Simulation summary

Within r²SCAN, GaAlAs2 (P-4m2) containing 1.4×10²¹ Si atoms/cm³ in place of 6.25% of the As atoms (atomically ordered alloy, neutral dopants on a regular lattice, r2SCAN cell of the dopant-free crystal) (remark: not checked against measurements) is found to have a mean linear eigenstrain of the cell of 0.010 %, a Δc/c upon cell relaxation of 0.038 %, a relative linear expansion perpendicular to c expected on cell optimization of -0.004 %, a solute lattice expansion coefficient (linear strain per solute number density) of 0.08 Å³ and a calculated change in Eg due only to the lattice strain from the dopants of -0.002 eV.
AlAs (F-43m) with O on 1.56% of the As sites (3.4×10²⁰ cm⁻³) (periodic array of neutral dopants, at the undoped r2SCAN lattice, site symmetry 3m) was studied in r²SCAN (remark: not checked against measurements), where its mean linear eigenstrain of the cell equals -0.238 %, its solute lattice expansion coefficient (linear strain per solute number density) equals -6.98 Å³ and its calculated change in Eg due only to the lattice strain from the dopants equals -0.011 eV.
Within r²SCAN, 4H-SiC (P63mc) with Be on 1.56% of the Si sites (7.6×10²⁰ cm⁻³) (periodic array of neutral dopants, site beside 4 C (hexagonal), at the undoped r2SCAN lattice, site symmetry 3m) (remark: not checked against measurements; another form is close in energy, and other methods may prefer it) is found to have a mean linear eigenstrain of the cell of -0.022 %, a Δc/c upon cell relaxation of 0.058 %, a relative linear expansion perpendicular to c expected on cell optimization of -0.062 %, a solute lattice expansion coefficient (linear strain per solute number density) of -0.29 Å³ and a calculated change in Eg due only to the lattice strain from the dopants of -0.006 eV.
I-doped wurtzite CdS (P6₃mc) with 6.25% of the S sites replaced by I (1.2×10²¹ cm⁻³) (periodically arranged neutral dopants, cell fixed to the undoped r2SCAN+rVV10 one) was studied in r²SCAN (remark: not checked against measurements), where its mean linear eigenstrain of the cell equals 1.138 %, its Δc/c upon cell relaxation equals 1.518 %, its relative linear expansion perpendicular to c expected on cell optimization equals 0.948 %, its solute lattice expansion coefficient (linear strain per solute number density) equals 9.12 Å³ and its calculated change in Eg due only to the lattice strain from the dopants equals -0.095 eV.
Within r²SCAN, anatase TiO2 (I41/amd) doped with Hf on 1.56% of the Ti sites (4.6×10²⁰ cm⁻³) (periodic dopants in charge state q = 0, undoped lattice parameters from r2SCAN) (remark: not checked against measurements) is found to have a mean linear eigenstrain of the cell of 0.109 %, a Δc/c upon cell relaxation of 0.178 %, a relative linear expansion perpendicular to c expected on cell optimization of 0.075 %, a solute lattice expansion coefficient (linear strain per solute number density) of 2.39 Å³ and a calculated change in Eg due only to the lattice strain from the dopants of 0.000 eV.
wz-CdS (P6_3mc) with 1.39% Br substitution on the S sublattice, 2.8×10²⁰ cm⁻³ (periodically arranged neutral dopants, cell fixed to the undoped r2SCAN+rVV10 one) was studied in r²SCAN (remark: not checked against measurements), where its mean linear eigenstrain of the cell equals 0.187 %, its Δc/c upon cell relaxation equals 0.247 %, its relative linear expansion perpendicular to c expected on cell optimization equals 0.156 %, its solute lattice expansion coefficient (linear strain per solute number density) equals 6.73 Å³ and its calculated change in Eg due only to the lattice strain from the dopants equals -0.015 eV.
Within r²SCAN, Fd-3m Ge_(1−x)Pb_x with x = 0.781% (3.4×10²⁰ substitutional Pb atoms per cm³) (periodic dopants in charge state q = 0, undoped lattice parameters from r2SCAN) is found to have a mean linear eigenstrain of the cell of 0.174 % and a solute lattice expansion coefficient (linear strain per solute number density) of 5.08 Å³.
Within r²SCAN, heavily doped ZnTe (F-43m) with 1.56% substitution of Te by P ([P] = 2.8×10²⁰ cm⁻³) (periodically arranged neutral dopants, cell fixed to the undoped r2SCAN+rVV10 one) (remark: not checked against measurements) is found to have a mean linear eigenstrain of the cell of -0.197 %, a solute lattice expansion coefficient (linear strain per solute number density) of -7.07 Å³ and a calculated change in Eg due only to the lattice strain from the dopants of 0.030 eV.
Within r²SCAN, heavily doped BP (F-43m) with 1.56% substitution of P by S ([S] = 6.7×10²⁰ cm⁻³) (periodic dopants in charge state q = 0, undoped lattice parameters from r2SCAN) (remark: not checked against measurements) is found to have a mean linear eigenstrain of the cell of -0.015 %, a solute lattice expansion coefficient (linear strain per solute number density) of -0.22 Å³ and a calculated change in Eg due only to the lattice strain from the dopants of -0.001 eV.
AlP (F-43m) with a substitutional oxygen concentration of 1.5×10²¹ cm⁻³ (6.25% of the phosphorus sublattice) (periodic dopant array, charge state q = 0, cell fixed to the undoped r2SCAN lattice, local symmetry 3m) was studied in r²SCAN (remark: not checked against measurements), where its mean linear eigenstrain of the cell equals -0.832 %, its solute lattice expansion coefficient (linear strain per solute number density) equals -5.47 Å³ and its calculated change in Eg due only to the lattice strain from the dopants equals -0.045 eV.
Within r²SCAN, ZnO (P63mc) with Sr on 1.39% of the Zn sites (5.9×10²⁰ cm⁻³) (periodic array of neutral dopants, at the undoped r2SCAN lattice) (remark: not checked against measurements) is found to have a mean linear eigenstrain of the cell of 0.257 %, a Δc/c upon cell relaxation of 0.187 %, a relative linear expansion perpendicular to c expected on cell optimization of 0.291 %, a solute lattice expansion coefficient (linear strain per solute number density) of 4.36 Å³ and a calculated change in Eg due only to the lattice strain from the dopants of -0.010 eV.
InN (P63mc) with Si on 6.25% of the In sites (2.0×10²¹ cm⁻³) (periodic array of neutral dopants, at the undoped r2SCAN lattice) was studied in r²SCAN (remark: not checked against measurements), where its mean linear eigenstrain of the cell equals -0.853 %, its Δc/c upon cell relaxation equals -0.770 %, its relative linear expansion perpendicular to c expected on cell optimization equals -0.895 % and its solute lattice expansion coefficient (linear strain per solute number density) equals -4.26 Å³.
AlSb (F-43m) with O on 1.56% of the Sb sites (2.7×10²⁰ cm⁻³) (periodic array of neutral dopants, at the undoped r2SCAN+rVV10 lattice, site symmetry 3m) was studied in r²SCAN (remark: not checked against measurements), where its mean linear eigenstrain of the cell equals -0.327 %, its solute lattice expansion coefficient (linear strain per solute number density) equals -12.22 Å³ and its calculated change in Eg due only to the lattice strain from the dopants equals -0.013 eV.
anatase TiO2 (I41/amd) with Zr on 6.25% of the Ti sites (1.8×10²¹ cm⁻³) (periodic array of neutral dopants, at the undoped r2SCAN lattice) was studied in r²SCAN (remark: not checked against measurements), where its mean linear eigenstrain of the cell equals 0.542 %, its Δc/c upon cell relaxation equals 0.917 %, its relative linear expansion perpendicular to c expected on cell optimization equals 0.355 %, its solute lattice expansion coefficient (linear strain per solute number density) equals 2.96 Å³ and its calculated change in Eg due only to the lattice strain from the dopants equals 0.002 eV.
2H-phase MoTe2 (P63/mmc) with 3.12% Re-for-Mo substitution (dopant concentration 4.1×10²⁰ cm⁻³) (bulk layered crystal, periodic array of neutral dopants, at the undoped r2SCAN+rVV10 lattice, site symmetry mm2) was studied in r2SCAN+rVV10 (remark: not checked against measurements; another form is close in energy, and other methods may prefer it), where its mean linear eigenstrain of the cell equals 0.007 %, its Δc/c upon cell relaxation equals -0.058 %, its relative linear expansion perpendicular to c expected on cell optimization equals 0.040 %, its solute lattice expansion coefficient (linear strain per solute number density) equals 0.18 Å³ and its calculated change in Eg due only to the lattice strain from the dopants equals -0.004 eV.